{"formula": "AlPtMn", "sg": "P6₃/mmc, hexagonal", "xc": "DFT (r2SCAN)", "Fermi-level DOS including spin-orbit effects [per eV per atom]": 0.32, "cohesion energy calculated with SO coupling [eV per atom]": 4.80}
{"formula": "MnP2O7", "sg": "P21", "xc": "hybrid DFT (HSE06)", "theoretical minimum vertical gap between the valence and conduction bands [eV]": 3.31}
{"formula": "Ba5Ag2", "sg": "C2/c", "xc": "DFT (r2SCAN)", "barium 5d density of states at the Fermi energy per eV per barium atom": 1.11, "silver 4d density of states at the Fermi energy per eV per silver atom": 0.022}
{"formula": "NpLa₃O₆Cl₃", "sg": "P6₃/m, hexagonal", "xc": "DFT (r2SCAN)", "hole effective mass in the ab plane [m_0]": 14, "mh* along c [m_0]": 5.3}
{"formula": "NpTlO₃", "sg": "P4/mbm, tetragonal", "xc": "r2SCAN+U", "Np-site μ_spin magnitude (incl. SOC) [μ_B]": 1.63}
{"formula": "AgYGe₂", "sg": "P2₁/m, monoclinic", "xc": "DFT (r2SCAN)", "Y 4d PDOS per atom integrated over occupied states": 2.1, "centre of gravity of the occupied Y 4d states with respect to the Fermi energy [eV]": -2.88, "Ag 4d PDOS per atom integrated over occupied states": 9.8, "centre of gravity of the occupied Ag 4d states with respect to the Fermi energy [eV]": -5.61, "Ge 4s PDOS per atom integrated over occupied states": 1.4, "centre of gravity of the occupied Ge 4s states with respect to the Fermi energy [eV]": -9.37}
{"formula": "ZrScGe", "sg": "P4/nmm, tetragonal", "xc": "DFT (r2SCAN)", "mean Bader effective charge QB of Sc [e]": 1.53, "mean Bader effective charge QB of Zr [e]": 0.54, "mean Bader effective charge QB of Ge [e]": -2.07}
{"formula": "Sn₂InMg", "sg": "P4/mmm, tetragonal", "xc": "DFT (r2SCAN)", "imaginary part of the interband dielectric function at 0.5 eV": 67, "imaginary part of the interband dielectric function at 0.75 eV": 55, "imaginary part of the interband dielectric function at 1 eV": 56, "imaginary part of the interband dielectric function at 1.25 eV": 44, "imaginary part of the interband dielectric function at 1.5 eV": 39, "imaginary part of the interband dielectric function at 2 eV": 27}